LAK with a full core hole on r²SCAN geometries predicts that an O atom (neighbours Ga at 1.86 Å (which has 5 O), Ga at 1.89 Å (5 O), Ga at 1.91 Å (4 O)) in In-Ga-O in the amorphous phase (In:Ga at. ratio 1:5) (pristine structure from quench run 6, 1 eV line broadening, absolute energy scale set by the measured peak of ZnO) (remark: not checked against measurements; a learned potential made the glass) has an O K-edge absorption cross section at the 1st of 3 peaks of 1.51 Mb, an O K-edge XAS intensity at the top of peak 2 of 3 (as a cross section) of 0.65 Mb and an O K-edge XAS peak height (absolute cross section, 3rd of 3 peaks) of 0.43 Mb.
r²SCAN with a full core hole predicts that an O atom (neighbours Ga at 1.85 Å (which has 4 O), Zn at 2.07 Å (5 O), Zn at 2.12 Å (5 O), In at 2.18 Å (6 O)) in amorphous InGaZnO4 (defect-free, quenched sample 6, 1 eV broadening, energy scale calibrated to ZnO's measured peak) (remark: not checked against measurements; a learned potential made the glass) has an O K-edge absorption cross section at the 1st of 3 peaks of 1.26 Mb, an O K-edge XAS intensity at the top of peak 2 of 3 (as a cross section) of 0.81 Mb and an O K-edge XAS peak height (absolute cross section, 3rd of 3 peaks) of 0.44 Mb.
LAK with a full core hole on r²SCAN geometries predicts that an O atom (neighbours Ga at 2.01 Å (which has 5 O), In at 2.04 Å (5 O), Ga at 2.08 Å (5 O), Ga at 2.18 Å (5 O)) in amorphous In-Ga-Zn oxide (In:Ga:Zn = 2:3:1) (defect-free, quenched sample 1, 1 eV broadening, energy scale calibrated to ZnO's measured peak) (remark: not checked against measurements; a learned potential made the glass) has an O K-edge absorption cross section at the 1st of 4 peaks of 1.22 Mb, an O K-edge XAS intensity at the top of peak 2 of 4 (as a cross section) of 0.64 Mb, an O K-edge XAS peak height (absolute cross section, 3rd of 4 peaks) of 0.60 Mb and a cross section at the 4th of 4 maxima in the O K-edge XANES of 0.56 Mb.
r²SCAN with a full core hole predicts that an O atom (neighbours Ga at 1.89 Å (which has 4 O), Zn at 1.91 Å (4 O), Zn at 1.98 Å (4 O), Zn at 2.08 Å (4 O)) in Ga-Zn-O in the amorphous phase (Ga:Zn at. ratio 1:5) (pristine structure from quench run 2, 1 eV line broadening, absolute energy scale set by the measured peak of ZnO) (remark: not checked against measurements; a learned potential made the glass) has an O K-edge absorption cross section at the 1st of 3 peaks of 1.12 Mb, an O K-edge XAS intensity at the top of peak 2 of 3 (as a cross section) of 1.17 Mb and an O K-edge XAS peak height (absolute cross section, 3rd of 3 peaks) of 0.47 Mb.
LAK with a full core hole on r²SCAN geometries gives an O atom (neighbours Ga at 1.84 Å (which has 5 O), Ga at 1.93 Å (5 O), Ga at 1.94 Å (5 O)) in amorphous Ga2O3 (defect-free, quenched sample 5, 1 eV broadening, energy scale calibrated to ZnO's measured peak) (remark: not checked against measurements; a learned potential made the glass) an O K-edge absorption cross section at the 1st of 4 peaks of 1.06 Mb, an O K-edge XAS intensity at the top of peak 2 of 4 (as a cross section) of 0.62 Mb, an O K-edge XAS peak height (absolute cross section, 3rd of 4 peaks) of 0.72 Mb and a cross section at the 4th of 4 maxima in the O K-edge XANES of 0.62 Mb.
r²SCAN with a full core hole gives an O atom (neighbours Zn at 2.01 Å (which has 4 O), In at 2.03 Å (4 O), In at 2.17 Å (6 O), In at 2.23 Å (6 O); 3.92 Å from the defect) at an O vacancy (charge +2; the missing O was bonded to 3 In and 1 Zn; nearest metals In at 2.3 Å, Zn at 2.4 Å, In at 2.7 Å, In at 2.8 Å and In at 3.0 Å) in In-Zn-O in the amorphous phase (In:Zn at. ratio 2:1) (1 eV smearing, energy calibration from the experimental ZnO peak position) (remark: not checked against measurements; a learned potential made the glass; includes a lasting rearrangement of the glass) an O K-edge absorption cross section at the 1st of 3 peaks of 0.99 Mb, an O K-edge XAS intensity at the top of peak 2 of 3 (as a cross section) of 0.84 Mb and an O K-edge XAS peak height (absolute cross section, 3rd of 3 peaks) of 0.65 Mb.
LAK with a full core hole on r²SCAN geometries gives an O atom (neighbours Ga at 1.84 Å (which has 4 O), Ga at 1.85 Å (5 O), Zn at 2.09 Å (4 O)) in Ga-Zn-O in the amorphous phase (Ga:Zn at. ratio 2:1) (pristine structure from quench run 4, 1 eV line broadening, absolute energy scale set by the measured peak of ZnO) (remark: not checked against measurements; a learned potential made the glass) an O K-edge absorption cross section at the 1st of 3 peaks of 1.06 Mb, an O K-edge XAS intensity at the top of peak 2 of 3 (as a cross section) of 0.70 Mb and an O K-edge XAS peak height (absolute cross section, 3rd of 3 peaks) of 0.46 Mb.
LAK with a full core hole on r²SCAN geometries predicts that an O atom (neighbours Zn at 1.92 Å (which has 4 O), Zn at 2.01 Å (4 O), Zn at 2.07 Å (4 O), Zn at 2.12 Å (5 O)) in In-Zn-O in the amorphous phase (In:Zn at. ratio 1:5) (pristine structure from quench run 6, 1 eV line broadening, absolute energy scale set by the measured peak of ZnO) (remark: not checked against measurements; a learned potential made the glass) has an O K-edge absorption cross section at the 1st of 3 peaks of 1.23 Mb, an O K-edge XAS intensity at the top of peak 2 of 3 (as a cross section) of 0.59 Mb and an O K-edge XAS peak height (absolute cross section, 3rd of 3 peaks) of 0.45 Mb.